1. interstitial H near the interface of Al2O3 on In0.5Ga0.5As(110), 8.0 Å into the In0.5Ga0.5As from interface 2, the lower (110) face of In0.5Ga0.5As against Al2O3, bonded to 1 As at charge +1, bonded to 1 Ga at charge -1: HISS (remark: one site in one model; the same calculation in HSE06 missed its lab check) U_eff (q = 0) -0.68 eV